{"compound": "In4AsN2P", "space_group": "Cm", "method": "r2SCAN", "mean N–neighbor distance (4 nearest neighbors) [Å]": 2.248, "mean As–neighbor distance (4 nearest neighbors) [Å]": 2.557}